Calculations on an ordered monolayer of the phosphonic acid C11H25O4P (R-PO(OH)2 → RPO3H* + ½ H2, R = 11-hydroxyundecyl) on bare (111)-oriented nickel surface (3.85 molecules per nm², 1 per cell) with r²SCAN+rVV10 on rev-vdW-DF2 geometries (remark: not checked against measurements; uncertain by about 0.2 μB) yield a Δμ_spin of the ferromagnetic slab (coated − uncoated) of 0.2 μB per molecule.